Simulation summary

According to r2SCAN on r2SCAN+rVV10 geometries, a surface Mo atom (bonded to O and 10 Mo, and to O of the adsorbate; 1.0 Å below the adsorbate-free surface's top heavy atom) beside intact adsorbed tricarbonyl(1,3-cyclohexadiene)ruthenium on (110) surface of molybdenum with a 2×1 superstructure of oxygen in threefold hollows at half-monolayer coverage (adsorbed at a surface density of 0.89 × 10¹⁴ per cm²) (remark: a bond of the surface opens) has a ground-state Bader charge of Mo of 0.68 e and an atoms-in-molecules (AIM) charge on Mo with the core vacancy present and its charge counted of 0.24 e.